With DFT-PBEsol, we obtain for H on C's site in C (Fd-3m) (charge -1, 2 unpaired electrons, H relaxed off the site) (remark: its small supercell probably lowers the symmetry; from a small supercell, whose images affect the defect strongly) a d(H–C) for the nearest C atom among the neighbours of H and of its original site of 1.09 angstrom, a H–C stretching force constant for the nearest C among the neighbors of H and of its initial site of 26.7 eV/Å², a H–C distance for the 2nd to 3rd nearest C atoms among the neighbors of H and of its initial site of 1.92 angstrom, a H–C bond-stretching force constant k (2nd–3rd closest C among the neighbours of H and of its original site) of 0.1 eV/Å², a H–C distance (4th nearest C among the neighbors of H and of its original site) of 1.93 angstrom and a H–C stretching force constant for the 4th nearest C among the neighbors of H and of its initial site of 1.2 eV/Å².